Computed values

[r2SCAN+rVV10] KThPt2Sb2 (P-3m1): average atomic basin volume of potassium from Bader analysis = 22.3 Å^3, average atomic basin volume of thorium from Bader analysis = 21.3 Å^3, average atomic basin volume of platinum from Bader analysis = 28.1 Å^3, average atomic basin volume of antimony from Bader analysis = 32.3 Å^3
[r²SCAN] orthorhombic Ni₈AlAs₂ (Immm): Im ε_inter at ħω = 0.5 eV = 71, Im ε_inter at ħω = 0.75 eV = 68, Im ε_inter at ħω = 1 eV = 50, Im ε_inter at ħω = 1.25 eV = 35, Im ε_inter at ħω = 1.5 eV = 29, Im ε_inter at ħω = 2 eV = 17
[HSE06] TlRhCl6 (C2): calculated band gap = 2.87 eV
[r²SCAN] La3Pt8Sn3 (C2/m): volume per atom = 21.2 Å³/atom
[r²SCAN] trigonal ZnS (P3m1): average atomic basin volume of zinc from Bader analysis = 13.1 Å^3, average atomic basin volume of sulfur from Bader analysis = 26.1 Å^3
[r2SCAN+rVV10] triclinic C₆H₁₈FeHgN₄Sb₂Se₅ (P1̄): average atomic basin volume of selenium from Bader analysis = 34.9 Å^3
[r²SCAN] orthorhombic Ca₂LaCu₂Zn₂Si₄ (Immm): worst-axis ρ_0λ = 54.5 ×10⁻¹⁶ Ω m²
[r2SCAN+rVV10] tetragonal La₅InTe₈ (I4̄): effective mass of electrons = 0.73 m_e